Computed values

Q: What does r²SCAN-D4/SMD//B3LYP-D4 give for Si-H bond cleavage in Si(SiH3)3-H (Si cluster model) by aqueous F⁻ (explicit solvation by 2 further H2O, 1 mol dm⁻³ etchant, by an associative mechanism) (remark: this method missed its lab check; the change with temperature is unreliable)?
A: The decadic logarithm of the Eyring–Polanyi rate per bond in s⁻¹ at 80 °C with etchant at 1 mol dm⁻³ is -2.0.

Task: estimate the ωB97M-V/C-PCM//B3LYP-D4 result for the aqueous cleavage of the Sn-O bond of Sn(OH)3-OSn(OH)2CH3 (a cluster model of a tin-oxo resist) by H2O2 (keeping its O-O bond) (3 extra explicit H2O, [etchant] = 1 M, incoming ligand coordinates to the metal first) (remark: this method missed its lab check; the change with temperature is unreliable; the metal has fewer neighbors than in many solids, so may react far more easily than its film; the metal may hold too few waters; ωB97M-V's barriers on metals are below measured ones; forms with a further bridge, which can be much lower, were left out).
Answer: decadic logarithm of the Eyring–Polanyi rate per bond in s⁻¹ at 80 °C with etchant at 1 mol dm⁻³ 6.0

Task: estimate the LC-ωPBE-D3(BJ)/SMD//B3LYP-D4 result for the aqueous cleavage of the Si-O bond of Si-OH at a corner of the cage Si4O6, whose other corners bear H (a cluster model of SiO2) by OH⁻ (explicit solvation by 3 further H2O, 1 mol dm⁻³ etchant, by an associative mechanism) (remark: this method missed its lab check; the change with temperature is unreliable).
Answer: decadic logarithm of the Eyring–Polanyi rate per bond in s⁻¹ at 80 °C with etchant at 1 mol dm⁻³ 3.4

Q: What does LC-ωPBE-D3(BJ)/SMD//B3LYP-D4 give for the aqueous cleavage of the Si-O bond of Si(OH)3-OPO(OH)2 (a cluster model of phosphosilicate glass) by HF with H3PO4 (with 3 extra water molecules treated explicitly, 1 mol L⁻¹ preassembled etchant, via an associative pathway) (remark: this method missed its lab check; the change with temperature is unreliable)?
A: The log10 k (Eyring, per bond, k in s⁻¹, 80 °C, 1 M preassociated etchant) is 5.9 and the log10 k (Eyring, per bond, k in s⁻¹, 160 °C, 1 M preassociated etchant) is 4.8.

Task: estimate the DLPNO-CCSD(T)/CBS//B3LYP-D4 plus ωB97M-V/SMD solvation result for the NH3-aided breaking of the Si-H bond of SiH3-H by H2O under aqueous conditions (explicit solvation by 3 further H2O, 1 mol dm⁻³ etchant, by an associative mechanism) (remark: this method missed its lab check; the change with temperature is unreliable; rough, as its top isn't a saddle).
Answer: decadic logarithm of the Eyring–Polanyi rate per bond in s⁻¹ at 80 °C with etchant at 1 mol dm⁻³ -4.6

Q: What does PBE0-D3(BJ)/SMD//B3LYP-D4 give for the aqueous cleavage of the Si-N bond of Si(NH2)3-NHBH2 (a cluster model of SiBN) by HF (3 further explicit waters, etchant at 1 mol/L, associative path) (remark: this method missed its lab check; the change with temperature is unreliable; probably overstates the barrier, as another protonated group would leave first; ωB97M-V's Si-N barriers are far below those from measured etch rates)?
A: The decadic logarithm of the Eyring–Polanyi rate per bond in s⁻¹ at 80 °C with etchant at 1 mol dm⁻³ is -0.6.

Q: What does PBE0-D3(BJ)/SMD//B3LYP-D4 give for aqueous HF2⁻ cleaving the Si-Si bond of SiH(OH)-SiH2 in the ring SiH(OH)(SiH2)5 (amorphous Si, cluster model) (explicit solvation by 3 further H2O, 1 mol dm⁻³ etchant, by an associative mechanism) (remark: this method missed its lab check; the change with temperature is unreliable)?
A: The decadic logarithm of the Eyring–Polanyi rate per bond in s⁻¹ at 80 °C with etchant at 1 mol dm⁻³ is 2.7.

Task: estimate the ωB97M-V/C-PCM//B3LYP-D4 result for the breaking by water, helped by NH3, of the Si-Si bond of an edge SiHF-Si on a ten-atom silicon cage capped with H (a (100)-face cluster model of silicon), in aqueous solution (explicit solvation by 3 further H2O, 1 mol dm⁻³ etchant, by an associative mechanism) (remark: this method missed its lab check; the change with temperature is unreliable).
Answer: decadic logarithm of the Eyring–Polanyi rate per bond in s⁻¹ at 80 °C with etchant at 1 mol dm⁻³ 6.3

Task: estimate the ωB97M-V/C-PCM//B3LYP-D4 result for the cleavage of the Ge–Ge bond in the Ge cluster model Ge(GeH3)(OH)2-GeH3 by aqueous OH⁻ (explicit solvation by 6 further H2O, 1 mol dm⁻³ etchant, by an associative mechanism) (remark: this method missed its lab check; the change with temperature is unreliable; ωB97M-V's barriers for Ge and SiGe are far above those from measured etch rates).
Answer: decadic logarithm of the Eyring–Polanyi rate per bond in s⁻¹ at 80 °C with etchant at 1 mol dm⁻³ 3.3

Task: estimate the ωB97M-V/C-PCM//B3LYP-D4 result for the aqueous cleavage of the Si-O bond of Si(CH3)(OH)2-OSiH3 (a cluster model of a low-k organosilicate) by H3PO4 (4 further explicit waters, etchant at 1 mol/L, associative path) (remark: this method missed its lab check; the change with temperature is unreliable).
Answer: decadic logarithm of the Eyring–Polanyi rate per bond in s⁻¹ at 80 °C with etchant at 1 mol dm⁻³ -1.5 and decadic logarithm of the Eyring–Polanyi rate per bond in s⁻¹ at 160 °C with etchant at 1 mol dm⁻³ -0.9

Task: estimate the r²SCAN-D4/SMD//B3LYP-D4 result for the aqueous cleavage of the Si-N bond of Si(NH2)3-NH2 (a cluster model of silicon nitride) by H3PO4 (1 further explicit water, etchant at 1 mol/L, associative path) (remark: this method missed its lab check; the change with temperature is unreliable; ωB97M-V's Si-N barriers are far below those from measured etch rates).
Answer: decadic logarithm of the Eyring–Polanyi rate per bond in s⁻¹ at 80 °C with etchant at 1 mol dm⁻³ 6.7 and decadic logarithm of the Eyring–Polanyi rate per bond in s⁻¹ at 160 °C with etchant at 1 mol dm⁻³ 8.3

Task: estimate the ωB97M-V/C-PCM//B3LYP-D4 result for the aqueous cleavage of the Ga-O bond of Ga(OH)2(H2O)-OZn(OH)(H2O)2 (a cluster model of an oxide of In, Ga, Zn or Sn, such as IGZO or ITO) by oxalic acid (3 extra explicit H2O, [etchant] = 1 M, incoming ligand coordinates to the metal first) (remark: this method missed its lab check; the change with temperature is unreliable; the metal has fewer neighbors than in many solids, so may react far more easily than its film; the metal may hold too few waters; ωB97M-V's barriers on metals are below measured ones; forms with a further bridge, which can be much lower, were left out).
Answer: decadic logarithm of the Eyring–Polanyi rate per bond in s⁻¹ at 80 °C with etchant at 1 mol dm⁻³ 3.8

Q: What does LC-ωPBE-D3(BJ)/SMD//B3LYP-D4 give for the aqueous cleavage of the Si-O bond of Si(OH)3-OSi(OH)2F (a cluster model of SiO2) by HF2⁻ (3 further explicit waters, etchant at 1 mol/L, associative path) (remark: this method missed its lab check; the change with temperature is unreliable)?
A: The decadic logarithm of the Eyring–Polanyi rate per bond in s⁻¹ at 80 °C with etchant at 1 mol dm⁻³ is 3.4.

Q: What does r²SCAN-D4/SMD//B3LYP-D4 give for the aqueous reaction SiF3-N(SiH3)2 + F⁻ (Si–N cleavage, SiN_x cluster model) (no further explicit waters, etchant at 1 mol/L, associative path) (remark: this method missed its lab check; the change with temperature is unreliable; rough, as its top isn't a saddle; with so few waters the barrier may be far off; ωB97M-V's Si-N barriers are far below those from measured etch rates)?
A: The decadic logarithm of the Eyring–Polanyi rate per bond in s⁻¹ at 80 °C with etchant at 1 mol dm⁻³ is -9.8.

Q: What does r²SCAN-D4/SMD//B3LYP-D4 give for F⁻ attack on a Si(GeH3)(SiH3)(OH)-GeH3 cluster representing SiGe with Si–Ge bond rupture in aqueous medium (explicit solvation by 3 further H2O, 1 mol dm⁻³ etchant, by an associative mechanism) (remark: this method missed its lab check; the change with temperature is unreliable; ωB97M-V's barriers for Ge and SiGe are far above those from measured etch rates)?
A: The decadic logarithm of the Eyring–Polanyi rate per bond in s⁻¹ at 80 °C with etchant at 1 mol dm⁻³ is 4.9.

Q: What does ωB97M-V/C-PCM//B3LYP-D4 give for the aqueous cleavage of the Si-Si bond of Si(OH)3-Si(SiH3)3 (a cluster model of silicon) by water (3 further explicit waters, in pure water, associative path) (remark: this method missed its lab check; the change with temperature is unreliable)?
A: The base-10 logarithm of the per-bond Eyring rate (s⁻¹) in neat water at 80 °C is 0.9 and the base-10 logarithm of the per-bond Eyring rate (s⁻¹) in neat water at 160 °C is 1.6.

Q: What does PBE0-D3(BJ)/SMD//B3LYP-D4 give for the aqueous cleavage of the Zn-O bond of Zn(OH)(H2O)2-OGa(OH)2(H2O) (a cluster model of an oxide of In, Ga, Zn or Sn, such as IGZO or ITO) by H3PO4 (3 further explicit waters, etchant at 1 mol/L, a path on which the metal first binds the new group) (remark: this method missed its lab check; the change with temperature is unreliable; the metal has fewer neighbors than in many solids, so may react far more easily than its film; the metal may hold too few waters; ωB97M-V's barriers on metals are below measured ones; forms with a further bridge, which can be much lower, were left out)?
A: The decadic logarithm of the Eyring–Polanyi rate per bond in s⁻¹ at 80 °C with etchant at 1 mol dm⁻³ is 10.1 and the decadic logarithm of the Eyring–Polanyi rate per bond in s⁻¹ at 160 °C with etchant at 1 mol dm⁻³ is 10.3.

Q: What does LC-ωPBE-D3(BJ)/SMD//B3LYP-D4 give for aqueous Si–N cleavage of the Si(NH2)3-NH2 cluster model of SiN_x with water as the reactant and H3PO4 as the promoter (explicit solvation by 3 further H2O, 1 mol dm⁻³ etchant, by an associative mechanism) (remark: this method missed its lab check; the change with temperature is unreliable; ωB97M-V's Si-N barriers are far below those from measured etch rates)?
A: The decadic logarithm of the Eyring–Polanyi rate per bond in s⁻¹ at 80 °C with etchant at 1 mol dm⁻³ is 7.1 and the decadic logarithm of the Eyring–Polanyi rate per bond in s⁻¹ at 160 °C with etchant at 1 mol dm⁻³ is 8.4.

Task: estimate the PBE0-D3(BJ)/SMD//B3LYP-D4 result for the aqueous cleavage of the Si-O bond of SiH(SiH3)2-OH (a cluster model of silicon) by acid hydrolysis with H3O⁺ (explicit solvation by 3 further H2O, 1 mol dm⁻³ etchant, by an associative mechanism) (remark: this method missed its lab check; the change with temperature is unreliable; probably too high, as the hydronium must stay beside the bond).
Answer: decadic logarithm of the Eyring–Polanyi rate per bond in s⁻¹ at 80 °C with etchant at 1 mol dm⁻³ 3.1 and decadic logarithm of the Eyring–Polanyi rate per bond in s⁻¹ at 160 °C with etchant at 1 mol dm⁻³ 3.2

Q: What does PBE0-D3(BJ)/SMD//B3LYP-D4 give for the reaction of the SiO2 model cluster Si(OSiH3)2(OH)-OH with two molecules of HF in water that breaks the Si–O bond (with 3 extra water molecules treated explicitly, 1 mol L⁻¹ preassembled etchant, via an associative pathway) (remark: this method missed its lab check; the change with temperature is unreliable)?
A: The log10 k (Eyring, per bond, k in s⁻¹, 80 °C, 1 M preassociated etchant) is 1.4.

Task: estimate the DLPNO-CCSD(T)/CBS//B3LYP-D4 plus ωB97M-V/SMD solvation result for the aqueous cleavage of the Si-Sb bond of SiF3-SbH2 (a cluster model of antimony-doped silicon) by HF (explicit solvation by 3 further H2O, 1 mol dm⁻³ etchant, by an associative mechanism) (remark: this method missed its lab check; the change with temperature is unreliable).
Answer: decadic logarithm of the Eyring–Polanyi rate per bond in s⁻¹ at 80 °C with etchant at 1 mol dm⁻³ 0.1

Q: What does LC-ωPBE-D3(BJ)/SMD//B3LYP-D4 give for the aqueous cleavage of the Sn-O bond of Sn(OH)3-OZn(OH)(H2O)2 (a cluster model of an oxide of In, Ga, Zn or Sn, such as IGZO or ITO) by HF with H3O⁺ (with 3 extra waters treated explicitly, 1 mol L⁻¹ preassembled etchant, metal first coordinates the incoming group) (remark: this method missed its lab check; the change with temperature is unreliable; the metal has fewer neighbors than in many solids, so may react far more easily than its film; the metal may hold too few waters; ωB97M-V's barriers on metals are below measured ones; forms with a further bridge, which can be much lower, were left out)?
A: The log10 k (Eyring, per bond, k in s⁻¹, 80 °C, 1 M preassociated etchant) is 7.9.

Task: estimate the r²SCAN-D4/SMD//B3LYP-D4 result for the splitting of the Si–Si bond of the SiGe model cluster SiF3-Si(SiH3)(GeH3)2 in water with OH⁻ as the etching species (explicit solvation by 3 further H2O, 1 mol dm⁻³ etchant, by an associative mechanism) (remark: this method missed its lab check; the change with temperature is unreliable).
Answer: decadic logarithm of the Eyring–Polanyi rate per bond in s⁻¹ at 80 °C with etchant at 1 mol dm⁻³ 6.1

Q: What does PBE0-D3(BJ)/SMD//B3LYP-D4 give for the reaction of H3O⁺(aq) with the SiCN model cluster SiF3-NHSi(CH3)3 that hydrolyzes the Si–N bond (explicit solvation by 3 further H2O, 1 mol dm⁻³ etchant, by an associative mechanism) (remark: this method missed its lab check; the change with temperature is unreliable; probably too high, as the hydronium must stay beside the bond; ωB97M-V's Si-N barriers are far below those from measured etch rates)?
A: The decadic logarithm of the Eyring–Polanyi rate per bond in s⁻¹ at 80 °C with etchant at 1 mol dm⁻³ is 3.4 and the decadic logarithm of the Eyring–Polanyi rate per bond in s⁻¹ at 160 °C with etchant at 1 mol dm⁻³ is 3.3.